Computed values

Q: What does HSE give for orthorhombic strontium lanthanum aluminum oxide Sr2LaAlO5 (space group Ima2, no. 46)?
A: The theoretical least direct gap is 5.52 eV.

Q: What does a search for hops corrected in HSE06 (with a learned potential, which alone relaxed some or all structures) give for HfSiO4 (space group I41/amd) (ion: H, by: interstitial, directions: 1)?
A: The migration barrier for interstitial H along the easiest path, by HSE06 is 0.39 eV.

Task: estimate the r²SCAN result for a neutral O vacancy in Tl2Ru2O7 (space group Fd-3m) (O-rich).
Answer: formation energy 0.15 eV

Task: estimate the r²SCAN result for hexagonal Hf5NSi3 (space group P6_3/mcm, no. 193).
Answer: density 11.30 g/cm³, energy above competing phases -15 meV/atom, cohesive energy 6.72 eV/atom and states at Fermi level 0.30 per eV per atom

Task: estimate the r²SCAN result for rhombohedral yttrium beryllium oxide Y4Be3O9 (space group R3, no. 146).
Answer: formation energy -3.37 eV per atom

Q: What does r²SCAN give for tetragonal titanium iridium oxide Ti2IrO6 (space group P4_2/mnm, no. 136)?
A: The formation energy is -2.45 eV per atom.

Task: estimate the r2SCAN+U result for monoclinic Fe2GeO7Sr2 (space group P2_1, no. 4).
Answer: bulk modulus 85 GPa

Task: estimate the r2SCAN+rVV10 result for monoclinic magnesium zinc oxide MgZn4O5 (space group P2_1, no. 4).
Answer: volume 11.7 Å³ per atom

Task: estimate the r²SCAN result for Al2VO4(PO4) (space group C2).
Answer: theoretical band gap 4.03 eV

Task: estimate the HSE result for ScRhO3 (space group P21/c).
Answer: theoretical band gap 3.36 eV

Task: estimate the r2SCAN+rVV10 result for rhombohedral lithium bismuth tantalum oxide Li2BiTaO6 (space group R3, no. 146).
Answer: formation energy -2.17 eV per atom

Task: estimate the r²SCAN result for orthorhombic AsGeRh2 (101) (space group Pmn2_1, no. 31).
Answer: surface energy 1.33 J/m²

Task: estimate the r2SCAN+rVV10 result for Cu2SiTeSe2 (space group Cc).
Answer: formation energy -0.27 eV per atom

Q: What does r²SCAN give for a (11-20) slab of rhombohedral Mg2Ni3Pt intermetallic (space group R-3m, no. 166)?
A: The surface energy is 1.79 J/m².

Task: estimate the r²SCAN result for Mn9Au2Al5 (space group P4mm).
Answer: density 7.41 g/cm³, energy above competing phases 97 meV/atom, cohesive energy 3.60 eV/atom and states at Fermi level 0.48 per eV per atom

Task: estimate the r²SCAN result for trigonal C6O7Si8 (space group P-31m, no. 162).
Answer: theoretical band gap 2.51 eV